Calculations on a Sc2FePt(110) slab in P4/mmm, #123 (9.0 Å thin film) with r2SCAN+rVV10 yield an electron work function of 3.63 eV.
With r2SCAN, we obtain for the (110) surface of Rh2AgZn3 in P4/mmm (8.6 Å film) an electron work function of 4.66 eV.
Calculations on a TaAu2Cu(110) slab in P4mm, #99 (6.1 Å thin film) with HSE06 yield an electron work function of 4.47 eV.
With MS0, we obtain for the (110) surface of MoRh in P4/mmm (9.6 Å film) an electron work function of 4.43 eV.
Calculations on a ZrNbMn2(110) slab in Fm-3m, #225 (4.4 Å thin film) with MS-PBEl yield an electron work function of 3.80 eV.
With TASK, we obtain for an Ag4Al(101) slab in I4/m, #87 (10.2 Å thin film) an electron work function of 3.70 eV.
With optB88-vdW, we obtain for a Pt2AgGa2(100) slab in P4/mbm, #127 (7.4 Å thin film) an electron work function of 5.12 eV.
Calculations on a film, in (010) orientation, of Cr2O3 (approx. thickness 8 Å, V instead of the outermost Cr) with HSE06 (remark: doubtful: this k-mesh is coarse for a metal) yield an electron work function of 4.79 eV.